Calculated properties

compound  symmetry  method  orientationally averaged effective hole mass (harmonic average) [m0]
BePdF6  R-3  revPBE  3.170